Formula	Symmetry	Theory	Result
SrBeGe	No. 129	r²SCAN	cell volume per atom 21.3 Å³ per atom
CdS2	Pnnm	r²SCAN	magnetic moment 0.00 Bohr magnetons per atom